DFT results

SrLaAl (P6₃/mmc)
functional: r²SCAN
compression modulus: 34 GPa

GeSiTe₃ (P-31m)
functional: r2SCAN+D4
compression modulus: 28 GPa

Y₂Bi₂O (C2/m)
functional: r2SCAN+rVV10
compression modulus: 57 GPa

CaNi₂As₂ (I4/mmm)
functional: r²SCAN
compression modulus: 93 GPa